First-principles data

LaCuSnS3 [P2_1/m], biaxially strained by -2% in the (001) plane by r2SCANh → calculated band gap 1.97 eV
Cs3H2F [Immm], external pressure of 1.5 GPa by MACE-MPA-0 (machine-learned potential) → mean atomic volume 28.5 Å^3/atom
CdAl4P4Se [R3m] by MACE-MPA-0 (machine-learned potential) → bulk modulus B_0 82 GPa
Ga3AlN4 [P3m1], biaxially strained by -1.2% in the (0001) plane by DFT-HSE06 → calculated band gap 3.70 eV; vs measured: Al0.25Ga0.75N (alloy, amorphous): optical gap 4.1 eV (film, from transmission cutoff near 300 nm, UV-visible transmission)
RbScSbH [P3m1] by DFT-r2SCAN → lowest optical-branch frequency at the BZ center (negative for an imaginary mode) 60.82 1/cm, direction-averaged optical dielectric constant 5.475, orientationally averaged refractive index in the long-wavelength limit 2.340, double refraction (n_e − n_o) -0.534
AlGaTe3 [P2_1/m] by rVV10 → conduction-band effective mass 0.29 m_0
NaHg2AlS4 [I-42m] by DFT-PBEsol (remark: doubtful) → static dielectric constant ε_0 13.4
Sc2HfCu [P4/mmm] by DFT-HSE06 (remark: without LO-TO splitting) → highest phonon wavenumber at q = 0 (without LO–TO splitting) 181 1/cm
Cs2CaCd2S4 [C2/m] by DFT-r2SCAN (remark: without LO-TO splitting) → highest phonon wavenumber at q = 0 (without LO–TO splitting) 295 1/cm
Ge6SiO8 [F-43m] by DFT-PBEsol (remark: doubtful) → harmonic mean of the directional hole effective masses 3.937 m_0
Mg2SeTe [R-3m] by DFT-HSE06 (remark: without LO-TO splitting) → highest phonon wavenumber at q = 0 (without LO–TO splitting) 308 1/cm
Zr3Ti6CN2 [C2/m], (001) plane strained biaxially by +2.4%, remaining dimensions unchanged by DFT-PBEsol (remark: without LO-TO splitting) → highest phonon wavenumber at q = 0 (without LO–TO splitting) 647 1/cm
2H-SiC by DFT-r2SCAN → lowest optical-branch frequency at the BZ center (negative for an imaginary mode) 271.4 1/cm, average κ_L at 300 K 468.1 W/(m K), κ_lat ⊥ c at 300 K 486.5 W/(m K), c-axis component of the lattice thermal conductivity tensor at 300 K 431.3 W/(m K), direction-averaged lattice contribution to the thermal conductivity at 300 K with every element isotopically pure 529.5 W/(m K); vs measured: SiC (4H, P63mc): thermal conductivity 4.9 W/(cm K) (298 K, high purity); SiC (6H, P63mc): thermal conductivity 4.9 W/(cm K) (single crystal, in the basal plane, 300 K, n-type, N impurity 1e17 per cm3, longitudinal heat flow), thermal conductivity 273 W/(m K) (single crystal, along c, 300 K, semi-insulating)
YCo3B2 [P6/mmm], at 5 GPa by PET-OMat-S (machine-learned potential) (remark: without LO-TO splitting) → highest phonon wavenumber at q = 0 (without LO–TO splitting) 627 1/cm
HfTa2N [P4/nmm], at 2 GPa by DFT-r2SCAN → density of states within about 0.2 eV of the Fermi energy 0.612 states/eV per atom
Z phase (TaCrN) by SCAN → formation enthalpy -0.87 eV atom⁻¹